OH-terminated anatase TiO$_{2}$(001) (4.7 terminal OH nm⁻²), surface Ti atom (bonded to 4 O, and to O of the adsorbate; 1.5 Å below the adsorbate-free surface's top heavy atom) beside the adsorbed product of the step OH* + MeOH → OMe* + H2O, coverage 0.78 per nm²; PBEsol ΔSCF on r2SCAN+rVV10 geometries (remark: the real surface's full reconstruction is left out; the product may have lower forms; less sure for a transition metal in a compound); ΔE$_{B}$(Ti 2p3/2) relative to the substrate line: -0.26 eV
bare TiN(100), surface Ti atom (bonded to 5 N, and to N of the adsorbate; level with the adsorbate-free surface's top heavy atom; one of 3 alike) beside the adsorbed product of the step Ta(NtBu)(NEt2)3 → Ta(NtBu)(NEt2)2* + NEt2*, coverage 0.86 per nm²; RPBE ΔSCF on r2SCAN+rVV10 geometries (remark: its lab check passed, but had no case like this; the product may have lower forms); ΔE$_{B}$(Ti 2p3/2) relative to the substrate line: 0.13 eV